First-principles data

HSE06 hybrid DFT run on Y6VO12 (R-3), neutral yttrium vacancy, vs. pure elements, 38 atoms/cell (remark: doubtful: it includes the strain energy of another functional's geometry) finished: formation energy = 12.6 eV
r²SCAN+rVV10 run on NbMo8 (I4/mmm), neutral niobium-on-molybdenum antisite (next to 8 Mo), 27-atom supercell, Nb-rich conditions finished: formation energy = -0.4 eV